DFT results

cyclo[C(CH)CHCHCHCHCH] adsorbed on Mo(110) by rev-vdW-DF2 -> net atoms-in-molecules (AIM) charge of the adsorbate -1.59 e, work function shift on adsorption at 1 adsorbate per 1.12 nm² -0.57 eV, highest-frequency harmonic mode of the adsorbate 3078 cm-1
WF6 adsorbed on Ru(0001), with a quarter layer of O in hcp hollows (2×2), coverage 0.99 per nm², intact by r²SCAN+rVV10 (remark: partly dissociated, with a bond stretched by over 18%; a bond of the surface opens) -> net QTAIM charge of the adsorbate -0.40 e, adsorbate-induced work function change 1.47 eV